Q: What does DFT (PBEsol) give for ThAl (space group Cmcm) (uniaxial [100] strain of +1.2%) (remark: without LO-TO splitting)?
A: The highest phonon wavenumber at q = 0 (without LO–TO splitting) is 349 cm^-1.